Neutral V_{In} in hexagonal InGaS₂ in P6̄m2 (32-atom simulation cell) was studied in r²SCAN+D3(BJ) (remark: doubtful: the moment doesn't fit the electron count, so bands are partly filled on this k-mesh), where its net spin moment of the cell equals 0.556 μB and its largest spin moment on one atom equals 0.031 μB.
Ge_{Ga} in rhombohedral GaAlO₃ in R32 (12.5% Ge-doped) was studied in PBE+D3(BJ), where its net spin moment of the cell equals 0.926 μB and its largest spin moment on one atom equals 0.247 μB.
Within PBEsol, neutral V_{Th} in orthorhombic Th₂CeO₆ in Immm (36-atom simulation cell) (remark: doubtful) is found to have a net spin moment of the cell of 4 μB.
Ta_{Hf} in orthorhombic HfVO₄ in Cmmm (1/4 substitution) was studied in PBE, where its net spin moment of the cell equals 5 μB and its largest spin moment on one atom equals 1.232 μB.
Within r2SCAN, Bi substituting for Te (site 2 of 3) in Be2Zn3Se2Te3 in Cm (1 in 9) (remark: doubtful: the moment doesn't fit the electron count, so bands are partly filled on this k-mesh) is found to have a net spin moment of the cell of 0.556 μB and a largest spin moment on one atom of 0.076 μB.
Within SCAN, neutral V_{Al} in trigonal AlSb in P3m1 (36-atom simulation cell, +1% equibiaxial strain parallel to (0001)) (remark: doubtful: the moment doesn't fit the electron count, so bands are partly filled on this k-mesh) is found to have a net spin moment of the cell of 1.224 μB and a largest spin moment on one atom of 0.107 μB.
C_{N} in alpha-LiH₂N in I4̄ (25% C-doped) was studied in LDA, where its net spin moment of the cell equals 1 μB and its largest spin moment on one atom equals 0.256 μB.
Neutral V_{Na} in cubic Na₆MnCl₈ in Fm3̄m (30-atom simulation cell) was studied in PBE, where its net spin moment of the cell equals 9 μB and its largest spin moment on one atom equals 4.063 μB.
Within PBE, neutral V_{Ba} in rhombohedral BaTiO₃ (35-atom simulation cell) (remark: doubtful) is found to have a net spin moment of the cell of 1.978 μB.
N_{O} (6-fold site) in antiferrodistortive SrTiO₃ (16.7% N-doped) was studied in PBE+U, where its net spin moment of the cell equals 1 μB and its largest spin moment on one atom equals 0.622 μB.
Ta substituting for Sn in Ba2SnTiO6 in Fm-3m (1 in 4) was studied in r²SCAN+rVV10 (remark: doubtful), where its net spin moment of the cell equals 0.333 μB and its largest spin moment on one atom equals 0.092 μB.
Within PBE, Bi_{Se} in a sheet of Sb₂SeTe₂ (at an equibiaxial in-plane strain of +1.2%, 1 of every 7 replaced) (remark: doubtful) is found to have a net spin moment of the cell of 0.499 μB and a largest spin moment on one atom of 0.070 μB.
Pb_{Li} in tetragonal Na₂Li₂Ba₃SrH₁₂ in P4̄m2 (1/4 substitution) was studied in PBE+D3(BJ) (remark: doubtful: the moment doesn't fit the electron count, so bands are partly filled on this k-mesh), where its net spin moment of the cell equals 0.711 μB and its largest spin moment on one atom equals 0.047 μB.
Within PBEsol+D3, Sr_{Rb} in cubic RbMgF₃ (25% Sr-doped) (remark: doubtful) is found to have a net spin moment of the cell of 0.343 μB and a largest spin moment on one atom of 0.037 μB.
Within PBE, Pb_{Al} in rhombohedral GaAlN₂ in R3m (1/7 substitution) is found to have a net spin moment of the cell of 0.926 μB and a largest spin moment on one atom of 0.123 μB.
Within r²SCAN+rVV10, a neutral Cl vacancy in PbFCl in Pmmn (under -2% of biaxial strain in the (100) plane, 24-atom cell) is found to have a net spin moment of the cell of 1 μB and a largest spin moment on one atom of 0.026 μB.
Neutral V_{Sn} in orthorhombic Ca₃SnH₂ in Cmcm (24-atom simulation cell) was studied in r2SCAN (remark: doubtful: the moment doesn't fit the electron count, so bands are partly filled on this k-mesh), where its net spin moment of the cell equals 1.594 μB and its largest spin moment on one atom equals 0.101 μB.
Neutral V_{O} in rutile TiO₂ (24-atom simulation cell) was studied in LDA (remark: doubtful), where its net spin moment of the cell equals 0.278 μB and its largest spin moment on one atom equals 0.041 μB.
N_{O} (site 3 of 3) in rhombohedral Mg₃Zn₂O₅ in R3̄m (1/20 substitution) was studied in PBEsol, where its net spin moment of the cell equals 1 μB and its largest spin moment on one atom equals 0.425 μB.
Neutral V_{F} in rutile MgF₂ in P4₂/mnm (24-atom simulation cell) was studied in PBEsol (remark: doubtful), where its net spin moment of the cell equals 1 μB and its largest spin moment on one atom equals 0.039 μB.
A neutral Sc vacancy in ScGaO3 in R3c (40-atom cell) was studied in PBEsol, where its net spin moment of the cell equals 3 μB and its largest spin moment on one atom equals 0.420 μB.
Within mBJ, Ge_{P} (site 2 of 3) in rhombohedral Al₄P₃As in R3m (1/12 substitution) (remark: doubtful: the moment doesn't fit the electron count, so bands are partly filled on this k-mesh) is found to have a net spin moment of the cell of 0.778 μB and a largest spin moment on one atom of 0.228 μB.
Neutral V_{Si} (site 2 of 2) in tetragonal CSi₅N₈ in I4̄ (56-atom simulation cell) was studied in PBE, where its net spin moment of the cell equals 4 μB and its largest spin moment on one atom equals 0.543 μB.
A neutral Mo interstitial in CdSiMoO6 in P312 (27-atom cell) was studied in PBEsol, where its net spin moment of the cell equals 0.000 μB and its largest spin moment on one atom equals 1.655 μB.
Ca substituting for Sc in ScAlN2 in P3m1 (1 in 9) was studied in PBE (remark: doubtful), where its net spin moment of the cell equals 0.998 μB.
Within LDA, neutral V_{Zn} (site 2 of 2) in tetragonal MgZn₂Te₃ in P4̄m2 (24-atom simulation cell) (remark: doubtful) is found to have a net spin moment of the cell of 0.293 μB and a largest spin moment on one atom of 0.073 μB.
Within PBEsol, Pb_{Al} (site 2 of 3) in monoclinic Ga₂Al₃P₄As in Cm (1/9 substitution) (remark: doubtful) is found to have a net spin moment of the cell of 0.245 μB and a largest spin moment on one atom of 0.031 μB.
C_{N} (next to 4 Ga) in tetragonal Ga₄AlN₅ in I4̄ (1/15 substitution) was studied in PBE+D3(BJ) (remark: doubtful: the moment doesn't fit the electron count, so bands are partly filled on this k-mesh), where its net spin moment of the cell equals 0.777 μB and its largest spin moment on one atom equals 0.096 μB.
Within PBE+D3(BJ), Sb_{Se} (site 2 of 4) in trigonal WMoSe₄ in P3̄m1 (1/24 substitution) (remark: doubtful) is found to have a net spin moment of the cell of 0.138 μB and a largest spin moment on one atom of 0.020 μB.
C_{N} (site 1 of 6) in trigonal In₂AlN₃ in P3m1 (5.56% C-doped) was studied in PBE (remark: doubtful), where its net spin moment of the cell equals 0.999 μB.
In_{Pb} in PX-phase PbTiO₃ (1/8 substitution) was studied in PBE, where its net spin moment of the cell equals 1 μB.
Within PBE, Pd_{Cu} in monoclinic Cu₂InAlO₄ in C2/m (12.5% Pd-doped) is found to have a net spin moment of the cell of 0.999 μB and a largest spin moment on one atom of 0.401 μB.